Simulation summary

When an O atom (bonded to 3 In; 3.94 Å from the defect) at an O vacancy (charge +2; the missing O was bonded to 1 In and 2 Zn; nearest metals Zn at 2.2 Å, In at 2.4 Å, Zn at 3.0 Å, Ga at 3.1 Å and Ga at 3.2 Å) in low-density non-crystalline InGaZnO<sub>4</sub> (mass density 5.24 g/cm³) is calculated with DFT-r2SCAN (remark: such values missed their lab check; a learned potential made the glass), the quadrupole coupling C_Q of ¹⁷O is 5.06 MHz and the field-gradient asymmetry η is 0.54. When an O atom (bonded to 3 In and 1 Zn; to 1 In, 1 Ga and 1 Zn without the defect; 3.36 Å from the defect) at interstitial H (charge -1; as a hydroxyl; nearest metals Ga at 2.4 Å, Zn at 2.6 Å, Ga at 2.6 Å, Ga at 2.6 Å and In at 2.9 Å) in amorphous phase of In-Ga-Zn-O with 2:1:1 cation stoichiometry is calculated with DFT-r2SCAN (remark: such values missed their lab check; a learned potential made the glass; the structure isn't a minimum in HSE06; metals trap two of the electrons, and in HSE06 such forms are almost never as stable as charge +1; includes a lasting rearrangement of the glass), the quadrupole coupling C_Q of ¹⁷O is -0.88 MHz and the field-gradient asymmetry η is 0.51. We ran LAK on r2SCAN geometries on an O atom (bonded to 1 In and 2 Ga; 3.24 Å from the defect) at interstitial H (charge -1; as H on metal; nearest metals Zn at 1.8 Å, In at 1.9 Å, Zn at 3.0 Å, Zn at 3.1 Å and In at 3.2 Å) in amorphous phase of In-Ga-Zn-O with 4:2:3 cation stoichiometry (remark: such values missed their lab check; a learned potential made the glass; usually not the lowest form at this charge) and found that its quadrupole coupling C_Q of ¹⁷O is 4.70 MHz. We ran DFT-r2SCAN on an O atom (bonded to 3 In; 3.26 Å from the defect) at an O vacancy (charge 0; the missing O was bonded to 2 In, 1 Ga and 1 Zn; nearest metals In at 1.5 Å, In at 1.7 Å, Ga at 2.3 Å, Zn at 2.9 Å and Ga at 3.4 Å) in amorphous phase of In-Ga-Zn-O with 3:1:2 cation stoichiometry (remark: such values missed their lab check; a learned potential made the glass; includes a lasting rearrangement of the glass) and found that its quadrupole coupling C_Q of ¹⁷O is 4.24 MHz and its field-gradient asymmetry η is 0.56.